Calculated properties

| Compound | Symmetry | Case | Theory | Result |
|---|---|---|---|---|
| trigonal W2Mo2S7Se | #156 | +2% biaxial strain in the (0001) plane, other dimensions held | SevenNet-l3i5+D3(BJ) (machine-learned potential) | E(ε) − E(0) 11.54 meV atom⁻¹; average of the two in-plane principal stresses (tension taken as positive) 4.996 GPa |
| brucite MgH2O2 | - | +4.5% shear strain between [0001] and [1-100] | rev-vdW-DF2 | E(ε) − E(0) 1.734 meV atom⁻¹; shear stress τ 1.363 GPa |